DFT results

At the r²SCAN level, Mg2STe (R3m) shows a cell volume per atom of 27.9 Å3/atom.